Computed values

1. strontium monoaluminate (SrAl<sub>2</sub>O<sub>4</sub>) [P2<sub>1</sub>/m]: r²SCAN+rVV10 (remark: doubtful) hole mass (harmonic mean over directions) 1.051 m_e
2. F6 Ge1 In1 Li1 [P312]: DFT-r2SCAN formation energy -2.64 eV per atom
3. calcium pyroniobate (Ca<sub>2</sub>Nb<sub>2</sub>O<sub>7</sub>) [C2/m]: DFT-PBEsol computed smallest direct gap 4.135 eV
4. vanadia (V<sub>2</sub>O<sub>5</sub>) [P-1]: PBEsol+DMFT largest lasting moment of a d shell in the paramagnet 0.035 μB, largest instantaneous moment of a d shell 1.472 μB
5. As2 Cs3 Cu2 Rb1 [Pm]: DFT-PBEsol computed band gap 0.81 eV
6. rutile ruthenium oxide, biaxially strained by -1.5% in the (110) plane: GFN1-xTB (tight binding) energy relative to the unstrained cell 5.232 meV/atom, mean in-plane stress, positive in tension -5.399 GPa
7. Na1 Rb1 Se2 Zn1 [I-4m2]: RS-DDH computed band gap 2.58 eV
8. Pb4CdTe3Se2 [C2/m]: DFT-r2SCAN formation energy -0.54 eV per atom
9. Be3 Se4 Sn3 Te2 [P3m1]: r²SCANh computed band gap 0.46 eV
10. ordered Rb<sub>0.5</sub>K<sub>0.5</sub>O [C2/c], under uniaxial strain of +1.5% in the [001] direction: DFT-PBEsol lowest optical phonon at the zone centre (negative if imaginary) 65.51 cm⁻¹
11. ordered RhGa<sub>0.25</sub>Al<sub>0.75</sub> [P4/mmm]: DFT-r2SCAN density of states within about 0.2 eV of the Fermi level 0.292 states/eV per atom
12. wurtzite-derived beryllium silicon nitride, biaxially strained by -1.6% in the (001) plane: evGW0@r²SCAN (remark: doubtful: the result may have an error that comes from the set-up or the analysis) computed band gap 6.72 eV